Calculations on monoclinic Mo₂PtSe₈V [P2/m] with r²SCAN+rVV10 yield a mean atomic volume of 21.1 A^3/atom.
With SevenNet-0 (machine-learned potential), we obtain for orthorhombic Cu₃Mo [Pmmn] a mean atomic volume of 12.7 A^3/atom.
Calculations on trigonal Hg₂SeTe₂Zn [P3m1] with PBEsol yield a lowest zone-centre optic mode frequency (negative when imaginary) of 19.65 cm^-1, a 589 nm reflectivity of 37.46 %, a real refractive index (589 nm) of 3.411, an extinction coefficient at 589 nm of 1.536, a real refractive index (193 nm) of 1.482 and an extinction coefficient at 193 nm of 2.147.
With LDA (VWN), we obtain for tetragonal BaMoO₄ [I4₁/amd] a calculated smallest direct gap of 3.996 eV. As measured, BaMoO4 (scheelite, I41/a) has an optical gap of 4.47 eV (powder, ball-milled 30 min at 850 rpm, crystallite size 27 nm, UV-Vis absorption).
With r²SCAN+D3(BJ)-ATM, we obtain for tetragonal Pd₅SiTa [P4/mmm] a formation energy of -0.53 eV/atom.
Calculations on LaPdCuCd [R3m] with HSE06 (remark: without LO-TO splitting) yield a highest Γ-point phonon frequency of 162 cm^-1.
Calculations on trigonal Al₂B₆N₅P₃ [P3m1] with LAK yield a hole conductivity effective mass (directional harmonic mean) of 0.362 mₑ.
Calculations on orthorhombic ordered In₀.₇₅Al₀.₂₅Sb [Fmm2] with SCAN0 yield a calculated bandgap energy of 1.43 eV.